DFT results

Within r2SCAN+rVV10, the band of the symmetric Si-C stretch of CH3 bonded to Si (one mode per cell) at the reacting site after the step SiMe3(NMe2) → SiMe3* + NMe2* on bare Rh(111) (1.0 nm² cell) (remark: such values missed their lab check in r2SCAN+rVV10; the product may have lower forms) is found to have a harmonic normal-mode frequency of 606 cm⁻¹ and a harmonic wavenumber with deuterium substituted for hydrogen of 547 cm⁻¹.
An O atom (bonded to 2 Ga and 1 Zn; 3.03 Å from the defect) at an O vacancy (charge +2; the missing O was bonded to 3 Ga; nearest metals Ga at 1.8 Å, Ga at 2.2 Å, Ga at 2.5 Å, Zn at 2.9 Å and Zn at 3.8 Å) in Ga-Zn-O in the amorphous phase (Ga:Zn at. ratio 1:1) was studied in HSE06 on r2SCAN geometries (remark: such values missed their lab check; a learned potential made the glass; includes a lasting rearrangement of the glass), where its ¹⁷O quadrupolar coupling constant C_Q equals -4.93 MHz.
Within ωB97M-V/SMD//B3LYP-D4 with no outer waters, the aqueous conversion of [Al(C10H13N2O8)(H2O)] (octahedral, singlet, ligand bound by 2 amine N and 3 carboxyl O, protonated at carboxyl O) to [Al(C10H13N2O8)] (octahedral, singlet, ligand bound by 2 amine N and 4 carboxyl O, protonated at carboxyl O) (balanced by liquid water; ligand, in any protonation state: ethylenediaminetetraacetate) (remark: not checked against measurements) is found to have a ΔG°(25 °C) of 0.4 kJ mol⁻¹.
Within ωB97M-V//r2SCAN+rVV10, the ligand transfer F* + PCl3 → Cl* + PFCl2, which hands Cl to a top Hf atom (originally bonded to 5 F and 3 O) on fluorinated monoclinic HfO2(-111), with 18.3 F per nm² (1.31 nm² cell) (remark: not checked against measurements; the starting site has a lower form; the surface is metastable, as it has a lower form) is found to have an adsorption energy E_ads prior to reaction, with negative values for exothermic adsorption of -0.58 eV, an energy of reaction from the isolated reactants to the adsorbed products, without desorption of -0.02 eV and an energy change of reaction at infinite separation of reactants and products, using the lowest-energy form of the surface found of 0.03 eV.
Within ωB97X-D3(BJ), the gas-phase addition Mo((CH3)3CN)2(N(CH3)2)2 + SiH4 → MoH(SiH3NC(CH3)3)((CH3)3CN)(N(CH3)2)2 is found to have an entropy change of the reaction at 298 K and 1 bar of -208.2 J/(mol K) and a zero-point vibrational energy contribution to the heat of reaction of 20.1 kJ mol⁻¹.
Within HSE06 hybrid DFT, a nitrogen interstitial defect in ordered Hf0.5Zr0.5O2 [Pc] (net spin 1 μB at charge -2 and 0 μB at charge -3) (remark: one charge is never the lowest (negative U); the same atoms are lower as another defect; the host also self-traps holes; such values missed their lab check) is found to have an emission linewidth at 0 K for hole capture by the -3 charge state of 0.54 eV.
Within optB86b-vdW on r2SCAN geometries, vacancy-assisted manganese migration in cubic Al2 Au1 [Fm-3m] (on Al's site, paired with a vacancy of Al) (remark: the same calculation in r2SCAN missed its lab check) is found to have an extrinsic diffusion activation energy (fixed vacancy concentration) of 0.92 eV.
Hydrogen on the antimony site in cubic Al1 Sb1 [F-43m] (neutral, H relaxed off the site, like an interstitial beside a vacancy, 1e20 defects/cm³) was studied in r2SCAN + T-matrix and Boltzmann transport (remark: this method missed its lab check; rough, as an atom is too loosely held to be harmonic), where its lattice thermal conductivity at 300 K with defect scattering from the mass difference only equals 31.0 W/(m·K) and its LTC at 300 K with the defect modelled solely by changes in interatomic force constants equals 11.2 W/(m·K).
Within TASK on r2SCAN geometries, MgZnO2 in space group Pmc2₁ with 1.56% Cl substitution on the O sublattice, 6.6×10²⁰ cm⁻³ (ordered alloy, periodic array of neutral dopants, site beside 2 Mg and 2 Zn, at the undoped r2SCAN lattice, site symmetry m, no spin-orbit coupling) (remark: the same calculation in HSE06 missed its lab check; another form is close in energy, and other methods may prefer it) is found to have a theoretical carrier-induced bandgap shift at matched electron density (undoped host, uniform neutralising background) of -0.048 eV, an optical band gap widening (undoped host, same electron concentration, jellium background) of 0.652 eV, an electron effective mass from the plasma frequency (undoped host in jellium, same n) of 0.456 m₀ and an unscreened ω_p of the jellium-compensated pristine host at equal electron concentration of 1.41 eV.
the aqueous equilibrium [MoO2(C2O4)2]²⁻ + C2H2O4 ⇌ [MoO2(C2HO4)2(C2O4)]²⁻ (ligand, in any protonation state: oxalate) was studied in PBE0-D3(BJ)/SMD//B3LYP-D4 with 12 explicit outer waters (remark: not checked against measurements, and ωB97M-V/SMD's mean absolute error on binding constants is 2.5 log units), where its log10(K_eq) at T = 25 °C equals -5.1.
The etch step (*NH)2(*O)Si(OH) + H2O(g) → (*NH)(*O)Si(OH)2 + *NH2 (H2O breaking the Si-N back bond, with a neighbouring group of the surface as the proton's relay) on non-crystalline Si2N2O with functional groups at areal densities of 1.7 nm⁻² (NH2), 3.4 nm⁻² (OH) and 3.4 nm⁻² (NH) (at the Si that starts bonded to O at 1.62, O at 1.66, N at 1.70 and N at 1.73 Å, whose 1.73 Å bond breaks, 1.18 nm² cell) was studied in HSE06-D3(BJ)//r2SCAN+rVV10 (remark: its edge-sharing tetrahedra may be unusually reactive; one patch of a glass that a learned potential made; one site of one small amorphous model; the surface is metastable, as it has a lower form), where its theoretical E_g of the thin slab with adsorbed products, surface states included equals 5.23 eV.
Within PBEsol ΔSCF on r2SCAN+rVV10 geometries, an O atom (bonded to C, and to 2 Mo of the surface; one of 2 alike) of intact adsorbed tricarbonyl(1,3-cyclohexadiene)ruthenium on O(2×1)/Mo(110) with threefold-hollow adsorption at θ_O = 0.5 (coverage 0.89 per nm²) (remark: not checked against measurements; a bond of the surface opens) is found to have a core-level O 1s binding-energy shift (relative to O bonded to C in gaseous Ru(chd)(CO)3, after adding the adsorbate-free surface's work function) of -2.38 eV.